Within r²SCAN, CoNiAs (F$\bar{4}$3m, no. 216) is found to have an a of 5.370 Å, a density ρ of 8.261 g cm⁻³ and a mean nearest-neighbour distance of 2.325 Å.

MgCuSSe (R3m, no. 160) was studied in TASK, where its computed band gap E$_{g}$ equals 0.0 eV.

Within r²SCAN, Mg2Y2Pt3 (R-3m) is found to have an atomic volume of 21 Å³ per atom.

Within PBEsol, Mn$_{2}$FePd$_{6}$ (Fmmm, no. 69) (+4.5% shear, axes [100] and [010]) (remark: not the ground state) is found to have a mean nearest-neighbour distance of 2.569 Å, a d$_{min}$(Mn–first shell) of 2.571 Å and a largest Mn–ligand distance in the first coordination shell of 2.805 Å.

LaCo$_{2}$Zn$_{2}$ (I4/mmm, no. 139) (constrained to the LaPt$_{2}$Zn$_{2}$ lattice) was studied in HSE06, where its C13 equals 38.99 GPa, its C33 equals 71.26 GPa, its C44 equals 30.01 GPa, its maximum atom-resolved spin moment equals 2.060 Bohr magnetons, its Poisson's ratio (Hill) equals 0.321 and its isotropic aggregate V$_{P}$ equals 3.523 km/s.

Within PET-OMat-S (machine-learned potential), Y3Cd4Al2 (C2/m) is found to have a lowest zone-centre optic mode frequency (negative when imaginary) of 40.67 cm^-1.

Mg$_{2}$ScAg (I4/mmm, no. 139) was studied in PET-OMat-S (machine-learned potential) (remark: without LO-TO splitting), where its highest optical phonon frequency at Γ equals 236 cm^-1.

CoNi$_{3}$GeSi$_{3}$ (R3, no. 146) was studied in PBEsol, where its computed band gap E$_{g}$ equals 0.0 eV.

Within PBEsol, Ba$_{2}$Sr$_{2}$Se$_{3}$Te (I4/mmm, no. 139) (P = 2 GPa) is found to have a m$_{e}$* of 0.34 m_e.

Within rev-vdW-DF2, FeAs (I41md) is found to have a ΔH$_{f}$ of 0.0 eV atom⁻¹. When FeAs (westerveldite, Pnma) is measured, the formation enthalpy is -0.2255 eV/atom (298.15 K).

HfZrSTeSe$_{2}$ (Pm, no. 6) was studied in r2SCAN+D3(BJ), where its atomic volume equals 26 Å³ per atom.

Pt$_{6}$CuSb (I4/mmm, no. 139) was studied in PBEsol, where its mean density of states in a window of roughly ±0.4 eV centred on E$_{F}$ equals 0.743 states/eV per atom.